compound & symmetry & system & functional & remark & result \\
\hline
C₁₈H₁₆N₄O₂ & P-1, triclinic & pressure: 4 GPa & rVV10 & doubtful & reciprocal of the direction-averaged inverse hole effective mass 4.614 m0 \\
C₁₄H₁₄N₄O₄ & P-1, triclinic & biaxially strained by +4.5% in the (100) plane & rVV10 & doubtful & reciprocal of the direction-averaged inverse hole effective mass 8.831 m0 \\
RbNaCu₂H₄ & F-43m, cubic & - & r2SCAN-L & - & reciprocal of the direction-averaged inverse hole effective mass 0.610 m0 \\
NaAu₃HfTe₄ & P-43m, cubic & under biaxial strain of +3.6% in the (001) plane, other dimensions fixed & r2SCAN & - & reciprocal of the direction-averaged inverse hole effective mass 0.359 m0; E_strained − E_unstrained 19.24 meV per atom; avg. in-plane stress (+ = tension) 2.523 GPa \\
tristrontium aluminate & I4/mmm, tetragonal & - & PBEsol & - & reciprocal of the direction-averaged inverse hole effective mass 1.054 m0 \\
K₃Ba₆SbP₂O₃ & C2/m, monoclinic & - & LDA & - & reciprocal of the direction-averaged inverse hole effective mass 0.222 m0 \\
Ba₃As₂S₈ & P-3m1, trigonal & biaxially strained by +1.5% in the (0001) plane & HLE16 & doubtful & reciprocal of the direction-averaged inverse hole effective mass 1.068 m0 \\
C₁₆H₄Cl₄N₄ & P-1, triclinic & biaxially strained by +1% in the (001) plane & HSE06+D3(BJ) & doubtful & reciprocal of the direction-averaged inverse hole effective mass 1.487 m0 \\
Mg₂Sn₂PAs₃ & Pm, monoclinic & - & mBJ & doubtful: the gap is so narrow that the bands may be inverted & reciprocal of the direction-averaged inverse hole effective mass 0.271 m0 \\
KRhSe2 & R-3m & -2% uniaxial strain along [0001] & r2SCAN & - & reciprocal of the direction-averaged inverse hole effective mass 1.209 m0; E_strained − E_unstrained 1.829 meV per atom; stress along the uniaxial loading direction (positive for tension) -1.185 GPa \\
LaCrSe3 & R-3 & - & r2SCAN & doubtful: the gap is so narrow that the bands may be inverted & reciprocal of the direction-averaged inverse hole effective mass 0.134 m0 \\
Na₂HgSnSe₄ & I-42m, tetragonal & - & r2SCAN & doubtful & reciprocal of the direction-averaged inverse hole effective mass 0.750 m0 \\
C₈H₇ClO₂Ru & P-1, triclinic & pressure: 4 GPa & r2SCAN+D3(BJ) & doubtful & reciprocal of the direction-averaged inverse hole effective mass 3.240 m0 \\
CaSn₂S₃ & I4/mmm, tetragonal & - & r2SCAN & - & reciprocal of the direction-averaged inverse hole effective mass 0.087 m0 \\
WSSe & P-6m2 & -1% biaxial strain in the (0001) plane & r2SCAN+D3(BJ) & - & reciprocal of the direction-averaged inverse hole effective mass 0.754 m0; E_strained − E_unstrained 3.479 meV per atom; avg. in-plane stress (+ = tension) -2.870 GPa \\
InTeO₃H & P-1, triclinic & - & optB86b-vdW & - & reciprocal of the direction-averaged inverse hole effective mass 1.423 m0 \\
Sc₂O₂Se & P-3m1, trigonal & - & PBEsol & - & reciprocal of the direction-averaged inverse hole effective mass 0.452 m0; Voigt–Reuss–Hill shear modulus 74.99 GPa; Hill Young's modulus EH 190.3 GPa; elastic stiffness c11 224.5 GPa; elastic stiffness c12 95.88 GPa \\
CsRb₂PO₄ & I-42m, tetragonal & - & vdW-DF-cx & doubtful & reciprocal of the direction-averaged inverse hole effective mass 3.528 m0 \\
C₂N₄O₄S₃ & C2/c, monoclinic & - & LDA & - & reciprocal of the direction-averaged inverse hole effective mass 6.413 m0 \\
CI₃F & Pnma, orthorhombic & pressure: 6 GPa & HSE06+D3(BJ) & doubtful & reciprocal of the direction-averaged inverse hole effective mass 0.729 m0 \\
C₈H₁₈N₂O₄ & C2/m, monoclinic & - & HISS & doubtful & reciprocal of the direction-averaged inverse hole effective mass 3.441 m0 \\
C7H6N4O & P-1 & - & r2SCAN+D3(BJ) & doubtful & reciprocal of the direction-averaged inverse hole effective mass 4.864 m0 \\
CsRbOsO₄ & I-4, tetragonal & - & LDA & doubtful & reciprocal of the direction-averaged inverse hole effective mass 9.144 m0 \\
Ga2Al2PAs3 & P3m1 & -1% uniaxial strain along [0001] & r2SCAN & - & reciprocal of the direction-averaged inverse hole effective mass 0.243 m0; E_strained − E_unstrained 1.109 meV per atom; stress along the uniaxial loading direction (positive for tension) -1.603 GPa \\
H₂CdF₄ & C2/m, monoclinic & - & rev-vdW-DF2 & - & reciprocal of the direction-averaged inverse hole effective mass 2.769 m0 \\
Mg₂Zn₄S₅Te & P3, trigonal & - & GLLB-SC & - & reciprocal of the direction-averaged inverse hole effective mass 0.495 m0 \\
tristrontium diarsenide & R-3c, rhombohedral & - & HISS & doubtful & reciprocal of the direction-averaged inverse hole effective mass 0.516 m0 \\
ZnNbVO6 & Cm & +1% uniaxial strain along [100] & PBEsol & - & reciprocal of the direction-averaged inverse hole effective mass 1.586 m0; E_strained − E_unstrained 0.472 meV per atom; stress along the uniaxial loading direction (positive for tension) 1.294 GPa \\
C₁₇H₂₂B₁₀ & P-1, triclinic & pressure: 0.5 GPa & AK13 & doubtful & reciprocal of the direction-averaged inverse hole effective mass 7.749 m0 \\
HgGe2O5 & P-1 & - & PBEsol & - & reciprocal of the direction-averaged inverse hole effective mass 2.907 m0 \\
HgZn₃Se₂Te₂ & R3m, rhombohedral & - & AK13 & - & reciprocal of the direction-averaged inverse hole effective mass 0.344 m0 \\
BeHg₃S₄ & P-43m, cubic & biaxially strained by +2.4% in the (001) plane & PBEsol & - & reciprocal of the direction-averaged inverse hole effective mass 0.881 m0; E_strained − E_unstrained 4.641 meV per atom; avg. in-plane stress (+ = tension) 1.450 GPa \\